* water interstitial (H2O or 2 OH) in a-InGaZnO$_{4}$ (low density, 5.24 g cm⁻³), at a site beside a void where it rests at charge 0 as two hydroxyls, with O bonded to Zn at 2.04 Å, In at 2.15 Å, In at 2.61 Å, and O bonded to Zn at 1.90 Å, Zn at 2.00 Å: HSE06 (relaxed in HSE06) (remark: a learned potential made the glass; not checked against measurements, and a related check on crystals missed; one site in one model) total energy of the two-hydroxyl configuration minus that of the molecular configuration -0.51 eV